* RbCaInF6 (space group Imma): r2SCAN abs(C_Q) for Ca 3.15 MHz, highest zero-field quadrupole resonance frequency of the Ca nuclei 0.654 MHz, principal EFG component V_zz at the In site 6.04 ×10²¹ V/m², (V_xx − V_yy)/V_zz at the In site 0.53, abs(C_Q) for In 113 MHz, highest zero-field quadrupole resonance frequency of the In nuclei 18.4 MHz
* MnCo3Al2 (space group P4/mmm, #123): r2SCAN magnetic moment 0.00 μB/atom